DFT results

wurtzite GaN [P63mc], Au on Ga's site, charge +1, spin 3/2, about C3v symmetry, nucleus: N with 3 Ga at 1.95 to 1.96 Å and 1 Au at 2.12 Å, 2.12 Å from the atom with the most spin, mean of 4 alike / hybrid DFT (HSE06) / a_iso(¹⁴N) 8.47 MHz / nitrogen-14 anisotropic hyperfine parameter (A∥ − a)/2 6.08 MHz / ¹⁴N NQCC 2.97 MHz / EFG asymmetry parameter η 0.01 / net unpaired spin inside the atomic Voronoi polyhedron 0.459 electrons / Ns↑ − Ns↓ in the atom's PAW sphere 0.015 electrons
AlN, Si-Zr pair (Si_{Al}–Zr_{Al}), charge +1, spin 1/2, about C1 symmetry, nucleus: N with 1 Si at 1.73 Å, 2 Al at 1.91 to 1.92 Å and 1 Zr at 2.16 Å, 2.16 Å from the atom with the most spin / hybrid DFT (HSE06) / a_iso(¹⁴N) 2.38 MHz / nitrogen-14 anisotropic hyperfine parameter (A∥ − a)/2 1.38 MHz / ¹⁴N NQCC -1.09 MHz / EFG asymmetry parameter η 0.85 / net unpaired spin inside the atomic Voronoi polyhedron 0.050 electrons / Ns↑ − Ns↓ in the atom's PAW sphere 0.001 electrons
zinc-blende BN, substitutional Zn impurity at the B site, charge +1, spin 1, about C3v symmetry, nucleus: N with 4 B at 1.56 to 1.57 Å, 2.39 Å from the atom with the most spin, mean of 6 alike / PBEsol on HSE06 geometries / a_iso(¹⁴N) 1.25 MHz / nitrogen-14 anisotropic hyperfine parameter (A∥ − a)/2 1.24 MHz / ¹⁴N NQCC 0.19 MHz / net unpaired spin inside the atomic Voronoi polyhedron 0.044 electrons
beta-Si3N4 [P63/m], substitutional Rh impurity at the Si site, charge -2, spin 3/2, about Cs symmetry, nucleus: N with 3 Si at 1.74 to 1.76 Å, 2.95 Å from the atom with the most spin / r2SCAN on HSE06 geometries (remark: in a test radical the isotropic part was over 25% off the all-electron value) / a_iso(¹⁴N) 4.08 MHz / nitrogen-14 anisotropic hyperfine parameter (A∥ − a)/2 0.82 MHz